Calculated properties

When Ti4ZrN4 (I4/m) is calculated with r²SCAN, the rigidity modulus is 139 GPa and the tensile modulus is 351 GPa.